formula & space group & functional & result \\
\hline
NbOI$_{3}$ & C2 & r2SCAN+rVV10 & principal component of the electric field gradient at the niobium site -22.0 ×10²¹ V/m²; EFG asymmetry (Nb) 0.16; magnitude of the Nb quadrupole coupling constant 170 MHz; highest Nb NQR frequency 28.3 MHz; principal component of the electric field gradient at the oxygen site -1.96 ×10²¹ V/m²; EFG asymmetry (O) 0.24 \\
ordered Mg$_{1.5}$Zn$_{4.5}$Ag & Immm & DFT-r2SCAN & principal component of the electric field gradient at the silver site 5.25 ×10²¹ V/m²; EFG asymmetry (Ag) 0.18 \\
Pu$_{2}$O$_{2}$S & P$\bar{3}$m1 & DFT-r2SCAN & principal component of the electric field gradient at the oxygen site -0.86 ×10²¹ V/m²; EFG asymmetry (O) 0.42; magnitude of the O quadrupole coupling constant 0.535 MHz; highest O NQR frequency 0.155 MHz; principal component of the electric field gradient at the sulfur site 2.19 ×10²¹ V/m²; EFG asymmetry (S) 0.01 \\
C$_{11}$H$_{9}$CdN$_{7}$O$_{4}$ & P$\bar{1}$ & r2SCAN+rVV10 & principal component of the electric field gradient at the cadmium site -5.02 ×10²¹ V/m²; EFG asymmetry (Cd) 0.70 \\
AcHSe & P6$_{3}$/mmc & DFT-r2SCAN & principal component of the electric field gradient at the selenium site 2.17 ×10²¹ V/m²; EFG asymmetry (Se) 0.00 \\
Ca2La2Pd3 & R-3m & DFT-r2SCAN & principal component of the electric field gradient at the calcium site -2.24 ×10²¹ V/m²; EFG asymmetry (Ca) 0.00; magnitude of the Ca quadrupole coupling constant 2.21 MHz; highest Ca NQR frequency 0.473 MHz; principal component of the electric field gradient at the lanthanum site 7.73 ×10²¹ V/m²; EFG asymmetry (La) 0.00 \\
LaIr2Ge & I41/amd & DFT-r2SCAN & principal component of the electric field gradient at the lanthanum site -4.99 ×10²¹ V/m²; EFG asymmetry (La) 0.99; magnitude of the La quadrupole coupling constant 24.9 MHz; highest La NQR frequency 4.77 MHz; principal component of the electric field gradient at the germanium site -4.79 ×10²¹ V/m²; EFG asymmetry (Ge) 0.22 \\
Li$_{4}$MgPt$_{2}$Zn & P$\bar{4}$m2 & DFT-r2SCAN & principal component of the electric field gradient at the magnesium site -0.22 ×10²¹ V/m²; EFG asymmetry (Mg) 0.00; magnitude of the Mg quadrupole coupling constant 1.04 MHz; highest Mg NQR frequency 0.311 MHz; principal component of the electric field gradient at the zinc site 0.13 ×10²¹ V/m²; EFG asymmetry (Zn) 0.00 \\
ScSe & P$\bar{6}$m2 & DFT-r2SCAN & principal component of the electric field gradient at the scandium site -1.02 ×10²¹ V/m²; EFG asymmetry (Sc) 0.00; magnitude of the Sc quadrupole coupling constant 5.43 MHz; highest Sc NQR frequency 1.16 MHz; principal component of the electric field gradient at the selenium site 2.55 ×10²¹ V/m²; EFG asymmetry (Se) 0.00 \\
SrMgGe$_{2}$O$_{6}$ & C2/c & DFT-r2SCAN & principal component of the electric field gradient at the strontium site 8.42 ×10²¹ V/m²; EFG asymmetry (Sr) 0.07; magnitude of the Sr quadrupole coupling constant 62.1 MHz; highest Sr NQR frequency 10.3 MHz; principal component of the electric field gradient at the magnesium site -3.09 ×10²¹ V/m²; EFG asymmetry (Mg) 0.06 \\
YSc$_{4}$Ga$_{5}$ & P4/mmm & DFT-r2SCAN & principal component of the electric field gradient at the yttrium site -1.76 ×10²¹ V/m²; EFG asymmetry (Y) 0.00 \\
Fe$_{5}$Co$_{2}$ & C2/m & DFT-r2SCAN & principal component of the electric field gradient at the cobalt site -1.61 ×10²¹ V/m²; EFG asymmetry (Co) 0.99; magnitude of the Co quadrupole coupling constant 16.4 MHz; highest Co NQR frequency 3.14 MHz \\